bare RuAl (110) substrate, surface Ru atom (bonded to 6 Al and 4 Ru, and to C and Co of the adsorbate; 0.2 Å above the adsorbate-free surface's top heavy atom; one of 2 alike) beside reacted dicobalt hexacarbonyl tert-butylacetylene (split into C10H9Co2O4 (on Al and Ru), 2 × CO (on Ru) and H (on Ru)), coverage = 1.00/nm2
functional: RPBE ΔSCF on r2SCAN+rVV10 geometries
remark: its lab check passed, but had no case like this; other products may be lower
Ru 3d5/2 core-level shift with respect to the substrate line: 0.70 eV